DFT results

We ran DFT (LDA) on the C49 TiSi₂ (001) surface (space group Cmcm) (slab thickness = 7.2 Å) and found that its surface energy is 2.00 J/m^2.
We ran DFT (r2SCAN) on the tetragonal HfCoNiSi₂ (100) surface (space group P4/nmm) (slab thickness = 5.5 Å) and found that its surface energy is 2.62 J/m^2.
We ran DFT (PBEsol) on the (100) surface of YMnAl (space group P4/nmm) (10.5 Å film) and found that its surface energy is 1.50 J/m^2.
When the tetragonal Pb₂SeTe (110) surface (space group P4mm) (slab thickness = 6.3 Å) is calculated with DFT (PBEsol), the surface energy is 0.17 J/m^2.
Experimentally, ZnSe (F-43m) has a surface energy of 0.6 J/m² ((110) face, fracture energy, fracture experiments). When the (10-10) surface of 4H-ZnSe (space group P63mc) (6.9 Å film) is calculated with DFT (r2SCAN), the surface energy is 0.47 J/m^2.
When the rhombohedral Hf₅C₂N₃ (100) surface (space group R-3m) (slab thickness = 11.2 Å) is calculated with DFT (PBE), the surface energy is 3.30 J/m^2.
When the monoclinic TiGeSi (001) surface (space group C2/c) (slab thickness = 8.7 Å) is calculated with PET-MAD-S 1.6 (machine-learned potential), the surface energy is 1.69 J/m^2.
We ran PET-OMat-S (machine-learned potential) on the (111) surface of fluorite-type CoSi2 (space group Fm-3m) (15.3 Å film) and found that its surface energy is 1.28 J/m^2.
When the trigonal MnFeTe₂ (11-20) surface (space group P-3m1) (slab thickness = 6.2 Å) is calculated with DFT (PBE), the surface energy is 0.65 J/m^2.
We ran PET-OMat-S (machine-learned potential) on the (010) surface of CdAs (space group Pbca) (11.7 Å film) and found that its surface energy is 0.43 J/m^2.
We ran DFT (r2SCAN) on the orthorhombic In₂BrI (010) surface (space group Amm2) (slab thickness = 11.6 Å) (remark: doubtful: it includes the strain energy of another functional's geometry) and found that its surface energy is 0.15 J/m^2.
When the (10-10) surface of CdCoO2 (space group R-3m) (4.4 Å film) is calculated with DFT (PBEsol), the surface energy is 0.85 J/m^2.
We ran BLYP on the (110) surface of MoNiSi (space group F-43m) (5.9 Å film) (remark: doubtful: it includes the strain energy of another functional's geometry) and found that its surface energy is 1.20 J/m^2.
When the CsCl-type VFe (110) surface (slab thickness = 12.2 Å) is calculated with DFT (PBE) (remark: doubtful), the surface energy is 2.40 J/m^2.
When the orthorhombic LaTe₂ (100) surface (space group Pma2) (slab thickness = 20.3 Å) is calculated with BLYP (remark: doubtful: it includes the strain energy of another functional's geometry), the surface energy is 0.32 J/m^2.
As measured, Al2O3 (phase not stated) has a mean surface energy of 0.905 J/m² (face). We ran DFT (LDA) on the θ-Al₂O₃ (100) surface (space group C2/m) (slab thickness = 17.4 Å) and found that its surface energy is 0.93 J/m^2.
We ran DFT (LDA) on the (100) surface of CGeSi4 (space group Imm2) (7.2 Å film) (remark: doubtful: it includes the strain energy of another functional's geometry) and found that its surface energy is 1.25 J/m^2.
We ran DFT (PBE) on the orthorhombic PdNiSi₂ (100) surface (space group Pmn2₁) (slab thickness = 8.5 Å) (remark: doubtful: it includes the strain energy of another functional's geometry) and found that its surface energy is 1.69 J/m^2.
We ran RPBE on the fcc La (111) surface (slab thickness = 11.8 Å) (remark: doubtful: it includes the strain energy of another functional's geometry) and found that its surface energy is 0.62 J/m^2.
We ran rev-vdW-DF2 on the monoclinic BaScGa₈ (010) surface (space group C2/m) (slab thickness = 9.2 Å) (remark: doubtful: it includes the strain energy of another functional's geometry) and found that its surface energy is 0.61 J/m^2.
In the lab, Cu (Fm-3m) shows a mean surface energy of 1.7 J/m² (approximate, solid-vapour). When the 4H-Cu (0001) surface (space group P6₃/mmc) (slab thickness = 4.1 Å) is calculated with LDA (VWN) (remark: doubtful: it includes the strain energy of another functional's geometry), the surface energy is 1.80 J/m^2.
We ran DFT (LDA) on the (11-20) surface of MoN (space group P63/mmc) (5.6 Å film) and found that its surface energy is 2.84 J/m^2.
When the (010) surface of Ti2HfCN2 (space group Imm2) (4.3 Å film) is calculated with DFT (PBEsol), the surface energy is 1.77 J/m^2.
We ran DFT (PBEsol) on the rock-salt ScSe (001) surface (slab thickness = 16.2 Å) and found that its surface energy is 0.46 J/m^2.
We ran DFT (LDA) on the tetragonal In₃Ga₂As₅ (100) surface (space group I-4m2) (slab thickness = 6.4 Å) (remark: doubtful: it includes the strain energy of another functional's geometry) and found that its surface energy is 0.72 J/m^2.
We ran DFT (PBEsol) on the chalcopyrite MgSnAs₂ (110) surface (slab thickness = 4.3 Å) and found that its surface energy is 0.54 J/m^2.
We ran DFT (PBE) on the rhombohedral CuCrS₂ (11-20) surface (space group R3m) (slab thickness = 3.5 Å) (remark: doubtful: it includes the strain energy of another functional's geometry) and found that its surface energy is 0.41 J/m^2.
We ran DFT (r2SCAN) on the (11-20) surface of MgZn3S2Se2 (space group P3m1) (4.0 Å film) (remark: doubtful: it includes the strain energy of another functional's geometry) and found that its surface energy is 0.36 J/m^2.
When the tetragonal LiMnAsO₄ (100) surface (space group I-4) (slab thickness = 10.0 Å) is calculated with PET-OMat-S (machine-learned potential), the surface energy is 0.57 J/m^2.
When the trigonal MgGeN₂ (11-20) surface (space group P3m1) (slab thickness = 9.6 Å) is calculated with PBEsol+D3, the surface energy is 1.50 J/m^2.
We ran revPBE on the orthorhombic PtPdGeSi (010) surface (space group Pmc2₁) (slab thickness = 12.2 Å) (remark: doubtful: it includes the strain energy of another functional's geometry) and found that its surface energy is 1.24 J/m^2.
When the tetragonal Ga₃As₂P (100) surface (space group I-4m2) (slab thickness = 6.0 Å) is calculated with DFT (PBE), the surface energy is 0.66 J/m^2.